First-principles data

Calculations on the reactant complex of the gas-phase ligand exchange V(N(CH3)2)4 + AlCl3 → V(N(CH3)2)3Cl + Al(N(CH3)2)Cl2 (doublet) with ωB97X-D3(BJ) yield an Al–N separation for the bond created by the reaction of 1.93 Å and a MBO(Al–N) for the bond formed during the reaction of 0.65.
With B3LYP-D4/C-PCM, we obtain for the first transition state in the aqueous cleavage of the Al-N bond of Al(NH2)2(NH3)-NHAl(NH2)2(NH3) (a cluster model of AlN) by H2O2 (keeping its O-O bond) (3 further explicit waters, etchant at 1 mol/L, a path on which the metal first binds the new group; at this point: Al-O forms) a length of the Al–N bond to the leaving group of 1.972 Å, an absolute value of the imaginary frequency of 99 cm^-1, a forming Al–O bond distance of 2.922 Å and an angle between the incoming and leaving groups at the reaction center of 90 °.
Calculations on the second transition state for Al–N bond cleavage in Al(OH)2(H2O)-NH2 (AlN cluster model) by HBr in aqueous solution (3 further explicit waters, etchant at 1 mol/L, its parts already together, a path on which the metal first binds the new group; at this point: Al-N breaks) with B3LYP-D4/C-PCM yield a length of the Al–N bond to the leaving group of 2.961 Å and an absolute value of the imaginary frequency of 144 cm^-1.